Relaxed structures from a DFT study of Re at the Σ3 (112)[1-10] symmetric tilt grain boundary in fcc Cu

They can include metastable forms and reference structures, such as a clean host or a free molecule. Learned potentials proposed many of the starting structures, and made any amorphous part.

A slab (Cu231Re, net moment 1.6 μB), relaxed in r2SCAN with the first 20 atoms held:
232
Lattice="5.0567 6.1932 0 -5.0567 6.1932 0 0 0 54.39" pbc="T T F"
Cu -2.526 3.67 26.237
Cu 0.003 3.67 26.237
Cu 2.531 3.67 26.237
Cu 0.003 9.863 26.237
Cu -3.79 5.796 26.675
Cu -1.262 5.796 26.675
Cu 1.267 5.796 26.675
Cu 3.795 5.796 26.675
Cu -1.262 1.969 27.656
Cu 1.267 1.969 27.656
Cu -1.262 8.162 27.656
Cu 1.267 8.162 27.656
Cu 0.003 0.103 28.703
Cu -1.262 4.193 28.675
Cu 1.267 4.193 28.675
Cu -2.526 6.297 28.703
Cu 0.003 6.297 28.703
Cu 2.531 6.297 28.703
Cu -1.262 10.386 28.675
Cu 1.267 10.386 28.675
Cu -1.272 3.746 6.449
Cu 1.278 3.719 6.447
Cu 1.236 9.914 6.447
Cu -1.271 9.974 6.425
Cu -2.544 5.761 7.049
Cu 0.002 5.761 7.049
Cu 2.522 5.789 7.078
Cu -0.008 11.983 7.078
Cu -1.27 1.634 7.741
Cu 1.236 1.623 7.736
Re -1.27 7.835 7.722
Cu 1.28 7.816 7.736
Cu -2.53 3.689 8.542
Cu -0.015 3.69 8.541
Cu 2.5 3.724 8.559
Cu 0.011 9.918 8.559
Cu 3.784 5.8 9.249
Cu -3.792 5.797 9.262
Cu -1.273 5.772 9.277
Cu 1.245 5.798 9.262
Cu -0.011 1.661 9.981
Cu -2.538 7.858 9.984
Cu -0.008 7.859 9.985
Cu 2.522 7.854 9.982
Cu -1.273 3.725 10.732
Cu 1.25 3.734 10.724
Cu -1.273 9.939 10.727
Cu 1.261 9.928 10.724
Cu 2.518 5.8 11.445
Cu -0.006 11.994 11.445
Cu -2.538 5.796 11.46
Cu -0.007 5.796 11.46
Cu -1.272 1.661 12.18
Cu 1.255 1.67 12.183
Cu -1.272 7.861 12.18
Cu 1.258 7.863 12.182
Cu -2.535 3.73 12.915
Cu -0.007 3.729 12.915
Cu 2.523 3.732 12.911
Cu -0.008 9.925 12.911
Cu -3.801 5.796 13.644
Cu -1.27 5.795 13.646
Cu 1.26 5.795 13.644
Cu 3.786 5.792 13.642
Cu -0.009 1.664 14.374
Cu -2.533 7.859 14.371
Cu -0.006 7.859 14.372
Cu 2.527 7.857 14.374
Cu -1.269 3.727 15.102
Cu 1.26 3.727 15.102
Cu -1.269 9.92 15.106
Cu 1.259 9.921 15.102
Cu -2.532 5.79 15.834
Cu -0.005 5.789 15.834
Cu 2.524 5.79 15.832
Cu -0.004 11.983 15.832
Cu -1.268 1.66 16.564
Cu 1.26 1.66 16.558
Cu -1.268 7.853 16.561
Cu 1.261 7.853 16.558
Cu -2.531 3.723 17.296
Cu -0.004 3.723 17.296
Cu 2.524 3.723 17.297
Cu -0.002 9.917 17.297
Cu -3.795 5.784 18.022
Cu -1.266 5.785 18.027
Cu 1.262 5.785 18.023
Cu 3.79 5.785 18.021
Cu 0 1.657 18.747
Cu -2.53 7.85 18.745
Cu -0.001 7.851 18.745
Cu 2.526 7.85 18.747
Cu -1.265 3.72 19.495
Cu 1.263 3.72 19.496
Cu -1.265 9.913 19.494
Cu 1.264 9.913 19.496
Cu -2.53 5.781 20.211
Cu 0.001 5.781 20.211
Cu 2.529 5.781 20.21
Cu -0.001 11.975 20.21
Cu -1.264 1.655 20.928
Cu 1.265 1.654 20.93
Cu -1.264 7.848 20.927
Cu 1.264 7.847 20.93
Cu -2.527 3.716 21.703
Cu 0 3.716 21.703
Cu 2.529 3.716 21.702
Cu 0.001 9.909 21.702
Cu -3.792 5.773 22.392
Cu -1.263 5.773 22.39
Cu 1.266 5.773 22.392
Cu 3.794 5.773 22.392
Cu 0.002 1.651 23.104
Cu -2.525 7.844 23.104
Cu 0.002 7.844 23.104
Cu 2.531 7.844 23.104
Cu -1.261 3.711 23.932
Cu 1.267 3.71 23.931
Cu -1.262 9.904 23.931
Cu 1.267 9.903 23.931
Cu -2.525 5.762 24.555
Cu 0.003 5.762 24.555
Cu 2.531 5.762 24.556
Cu 0.003 11.956 24.556
Cu -1.26 1.648 25.265
Cu 1.269 1.648 25.265
Cu -1.26 7.841 25.267
Cu 1.268 7.841 25.265
Cu 0.004 2.363 29.819
Cu -2.525 8.557 29.82
Cu 0.004 8.557 29.819
Cu 2.532 8.556 29.819
Cu -3.788 6.605 30.742
Cu -1.26 6.605 30.742
Cu 1.268 6.605 30.742
Cu 3.797 6.605 30.742
Cu -2.523 4.521 31.042
Cu 0.005 4.521 31.042
Cu 2.534 4.521 31.043
Cu 0.005 10.714 31.042
Cu -1.259 2.551 32.006
Cu 1.269 2.552 32.006
Cu -1.259 8.745 32.006
Cu 1.269 8.745 32.006
Cu 0.004 0.496 32.82
Cu -2.524 6.689 32.82
Cu 0.004 6.689 32.82
Cu 2.532 6.689 32.82
Cu -1.261 4.626 33.36
Cu 1.267 4.626 33.359
Cu -1.261 10.819 33.36
Cu 1.267 10.819 33.359
Cu 0.003 2.588 34.194
Cu -2.526 8.781 34.194
Cu 0.003 8.781 34.194
Cu 2.531 8.782 34.194
Cu -3.79 6.71 34.951
Cu -1.262 6.71 34.951
Cu 1.266 6.71 34.951
Cu 3.795 6.71 34.951
Cu -2.528 4.65 35.604
Cu 0.001 4.65 35.604
Cu 2.529 4.649 35.604
Cu 0.001 10.843 35.604
Cu -1.264 2.595 36.381
Cu 1.265 2.595 36.38
Cu -1.264 8.788 36.38
Cu 1.265 8.788 36.38
Cu -0.001 0.527 37.117
Cu -2.53 6.72 37.117
Cu -0.001 6.72 37.117
Cu 2.527 6.72 37.117
Cu -3.795 4.659 37.817
Cu -1.266 4.659 37.817
Cu 1.262 4.659 37.817
Cu 3.791 4.659 37.816
Cu -0.002 2.599 38.566
Cu -2.53 8.792 38.566
Cu -0.002 8.792 38.566
Cu 2.527 8.792 38.566
Cu -3.795 6.727 39.299
Cu -1.267 6.727 39.299
Cu 1.262 6.727 39.299
Cu 3.79 6.727 39.299
Cu -2.532 4.665 40.016
Cu -0.004 4.665 40.016
Cu 2.524 4.665 40.016
Cu -0.004 10.858 40.016
Cu -1.269 2.604 40.752
Cu 1.259 2.604 40.752
Cu -1.269 8.797 40.752
Cu 1.259 8.797 40.752
Cu -0.006 0.538 41.484
Cu -2.534 6.731 41.484
Cu -0.006 6.731 41.484
Cu 2.523 6.731 41.484
Cu -3.798 4.669 42.214
Cu -1.27 4.669 42.213
Cu 1.258 4.669 42.214
Cu 3.787 4.669 42.214
Cu -0.006 2.607 42.941
Cu -2.534 8.8 42.941
Cu -0.006 8.8 42.941
Cu 2.522 8.8 42.941
Cu -3.8 6.735 43.671
Cu -1.271 6.735 43.671
Cu 1.257 6.735 43.671
Cu 3.785 6.735 43.671
Cu -2.537 4.667 44.409
Cu -0.008 4.667 44.409
Cu 2.52 4.667 44.409
Cu -0.008 10.86 44.409
Cu -1.273 2.611 45.127
Cu 1.255 2.611 45.127
Cu -1.273 8.804 45.127
Cu 1.255 8.804 45.127
Cu -0.009 0.511 45.841
Cu -2.538 6.704 45.841
Cu -0.009 6.704 45.841
Cu 2.519 6.704 45.841
Cu -1.274 4.653 46.64
Cu 1.255 4.653 46.64
Cu 3.783 4.653 46.64
Cu 1.255 10.846 46.64
Cu -0.009 2.609 47.294
Cu -2.537 8.802 47.294
Cu -0.009 8.802 47.295
Cu 2.52 8.802 47.294
Cu -3.801 6.776 47.924
Cu -1.273 6.776 47.924
Cu 1.255 6.776 47.924
Cu 3.784 6.776 47.924

A slab (Cu231Re, net moment 2 μB), relaxed in r2SCAN with the first 20 atoms held:
232
Lattice="5.0567 6.1932 0 -5.0567 6.1932 0 0 0 54.39" pbc="T T F"
Cu -2.526 3.67 26.237
Cu 0.003 3.67 26.237
Cu 2.531 3.67 26.237
Cu 0.003 9.863 26.237
Cu -3.79 5.796 26.675
Cu -1.262 5.796 26.675
Cu 1.267 5.796 26.675
Cu 3.795 5.796 26.675
Cu -1.262 1.969 27.656
Cu 1.267 1.969 27.656
Cu -1.262 8.162 27.656
Cu 1.267 8.162 27.656
Cu 0.003 0.103 28.703
Cu -1.262 4.193 28.675
Cu 1.267 4.193 28.675
Cu -2.526 6.297 28.703
Cu 0.003 6.297 28.703
Cu 2.531 6.297 28.703
Cu -1.262 10.386 28.675
Cu 1.267 10.386 28.675
Cu -1.276 3.772 6.471
Cu 1.253 3.772 6.471
Cu -1.276 9.965 6.471
Cu 1.253 9.965 6.471
Cu -2.54 5.799 7.1
Cu -0.012 5.799 7.1
Cu 2.517 5.799 7.1
Cu -0.012 11.992 7.1
Cu -1.277 1.649 7.755
Cu 1.252 1.649 7.755
Cu -1.277 7.842 7.755
Cu 1.252 7.842 7.755
Cu -2.541 3.701 8.555
Cu -0.012 3.701 8.555
Cu 2.516 3.701 8.555
Cu -0.012 9.894 8.555
Cu -3.805 5.801 9.267
Cu -1.276 5.801 9.267
Cu 1.252 5.801 9.267
Cu 3.781 5.801 9.267
Cu -0.011 1.664 9.986
Cu -2.539 7.857 9.986
Cu -0.011 7.857 9.986
Cu 2.517 7.857 9.986
Cu -1.274 3.733 10.724
Cu 1.254 3.733 10.724
Cu -1.274 9.927 10.724
Cu 1.254 9.927 10.724
Cu -2.537 5.798 11.454
Cu -0.009 5.798 11.454
Cu 2.52 5.798 11.454
Cu -0.009 11.991 11.454
Cu -1.273 1.667 12.179
Cu 1.256 1.667 12.179
Cu -1.273 7.861 12.179
Cu 1.256 7.861 12.179
Cu -2.537 3.731 12.913
Cu -0.008 3.731 12.913
Cu 2.52 3.731 12.913
Cu -0.008 9.924 12.913
Cu -3.8 5.796 13.645
Cu -1.272 5.796 13.645
Cu 1.257 5.796 13.645
Cu 3.785 5.796 13.645
Cu -0.006 1.665 14.372
Cu -2.535 7.858 14.371
Cu -0.006 7.858 14.372
Cu 2.522 7.858 14.371
Cu -1.27 3.728 15.102
Cu 1.259 3.728 15.102
Cu -1.27 9.921 15.102
Cu 1.259 9.921 15.102
Cu -2.533 5.791 15.833
Cu -0.005 5.791 15.833
Cu 2.524 5.791 15.833
Cu -0.005 11.984 15.833
Cu -1.269 1.662 16.56
Cu 1.26 1.662 16.56
Cu -1.269 7.855 16.56
Cu 1.26 7.855 16.56
Cu -2.532 3.725 17.296
Cu -0.004 3.725 17.296
Cu 2.524 3.725 17.296
Cu -0.004 9.918 17.296
Cu -3.795 5.786 18.023
Cu -1.267 5.786 18.023
Cu 1.261 5.786 18.023
Cu 3.79 5.786 18.023
Cu -0.002 1.658 18.746
Cu -2.53 7.851 18.746
Cu -0.002 7.851 18.746
Cu 2.527 7.852 18.746
Cu -1.265 3.721 19.495
Cu 1.263 3.721 19.495
Cu -1.265 9.914 19.495
Cu 1.263 9.914 19.495
Cu -2.529 5.782 20.211
Cu -0.001 5.782 20.21
Cu 2.527 5.782 20.211
Cu -0.001 11.975 20.21
Cu -1.265 1.655 20.929
Cu 1.264 1.655 20.929
Cu -1.264 7.848 20.929
Cu 1.264 7.848 20.929
Cu -2.528 3.716 21.702
Cu 0 3.716 21.702
Cu 2.529 3.716 21.702
Cu 0 9.909 21.702
Cu -3.792 5.774 22.392
Cu -1.263 5.774 22.392
Cu 1.265 5.774 22.392
Cu 3.794 5.774 22.392
Cu 0.002 1.652 23.105
Cu -2.526 7.845 23.104
Cu 0.002 7.845 23.105
Cu 2.53 7.845 23.105
Cu -1.262 3.711 23.931
Cu 1.266 3.711 23.931
Cu -1.262 9.904 23.931
Cu 1.267 9.904 23.931
Cu -2.526 5.763 24.555
Cu 0.003 5.762 24.556
Cu 2.531 5.763 24.555
Cu 0.003 11.956 24.556
Cu -1.26 1.648 25.266
Cu 1.268 1.648 25.266
Cu -1.26 7.841 25.266
Cu 1.268 7.841 25.266
Cu 0.004 2.363 29.82
Cu -2.525 8.556 29.819
Cu 0.004 8.556 29.82
Cu 2.532 8.556 29.82
Cu -3.789 6.604 30.742
Cu -1.26 6.604 30.742
Cu 1.268 6.604 30.742
Cu 3.797 6.604 30.741
Cu -2.523 4.52 31.043
Cu 0.005 4.52 31.045
Cu 2.533 4.52 31.044
Cu 0.005 10.713 31.044
Cu -1.259 2.549 32.007
Cu 1.269 2.549 32.007
Cu -1.26 8.743 32.006
Cu 1.269 8.742 32.007
Cu 0.003 0.493 32.82
Cu -2.525 6.687 32.821
Cu 0.004 6.686 32.82
Cu 2.532 6.686 32.819
Cu -1.262 4.623 33.36
Cu 1.266 4.623 33.361
Cu -1.262 10.816 33.361
Cu 1.267 10.816 33.36
Cu 0.003 2.585 34.194
Cu -2.526 8.778 34.196
Cu 0.002 8.778 34.194
Cu 2.531 8.778 34.195
Cu -3.792 6.706 34.952
Cu -1.262 6.706 34.952
Cu 1.266 6.707 34.951
Cu 3.793 6.707 34.951
Cu -2.529 4.646 35.606
Cu -0.001 4.646 35.604
Cu 2.528 4.646 35.605
Cu 0 10.839 35.604
Cu -1.264 2.59 36.38
Cu 1.263 2.59 36.382
Cu -1.264 8.784 36.382
Cu 1.262 8.783 36.38
Cu -0.003 0.522 37.118
Cu -2.53 6.716 37.117
Cu -0.002 6.715 37.118
Cu 2.526 6.716 37.12
Cu -3.796 4.654 37.819
Cu -1.268 4.654 37.819
Cu 1.261 4.654 37.818
Cu 3.789 4.655 37.818
Cu -0.004 2.594 38.568
Cu -2.531 8.786 38.568
Cu -0.003 8.787 38.568
Cu 2.525 8.788 38.563
Cu -3.797 6.722 39.299
Cu -1.268 6.722 39.299
Cu 1.26 6.722 39.301
Cu 3.788 6.722 39.301
Cu -2.534 4.661 40.02
Cu -0.004 4.66 40.02
Cu 2.523 4.659 40.019
Cu -0.006 10.853 40.02
Cu -1.274 2.598 40.752
Cu 1.258 2.6 40.754
Cu -1.27 8.794 40.753
Cu 1.262 8.791 40.752
Cu -0.01 0.533 41.486
Cu -2.535 6.727 41.482
Cu -0.005 6.726 41.486
Cu 2.521 6.724 41.487
Cu -3.801 4.663 42.214
Cu -1.271 4.662 42.214
Cu 1.259 4.666 42.223
Cu 3.782 4.666 42.223
Cu -0.013 2.604 42.937
Cu -2.537 8.795 42.938
Cu -0.004 8.797 42.938
Cu 2.52 8.79 42.943
Cu -3.806 6.725 43.663
Cu -1.27 6.724 43.663
Cu 1.255 6.732 43.68
Cu 3.783 6.733 43.68
Cu -2.539 4.66 44.401
Cu -0.009 4.666 44.419
Cu 2.519 4.671 44.429
Cu -0.01 10.859 44.419
Cu -1.278 2.605 45.138
Cu 1.242 2.606 45.113
Cu -1.262 8.8 45.112
Cu 1.258 8.799 45.137
Cu -0.006 0.521 45.848
Cu -2.538 6.69 45.836
Cu -0.014 6.714 45.848
Cu 2.518 6.704 45.855
Cu -3.795 4.651 46.635
Cu -1.283 4.651 46.635
Cu 1.231 4.677 46.689
Cu 3.806 4.677 46.689
Re -2.538 8.781 47.301
Cu 2.519 8.811 47.312
Cu -0.025 2.625 47.352
Cu 0.006 8.819 47.352
Cu 1.26 6.793 47.945
Cu 3.777 6.793 47.945
Cu -3.826 6.738 47.984
Cu -1.249 6.738 47.983
